Q: What does rVV10 give for Hf2TiTe6 (P-3m1)?
A: The volume is 30.2 Å³ per atom.

Q: What does hybrid DFT (HSE06) give for tetragonal CaFe$_2$Al$_3$ (P4/mmm) (+3.38% shear strain between [110] and [001])?
A: The lowest optical phonon at the zone centre (negative if imaginary) is 107.5 cm⁻¹.